Calculated properties

Within r2SCAN+U, La2Mn3Sb3O14 in C2/m is found to have an effective DOS N_v (T = 300 K) of 6.1e+19 cm^-3, an energy offset ΔE to the next same-spin valence band of 0.52 eV and a ΔE to VB top of opposite spin of 0.51 eV.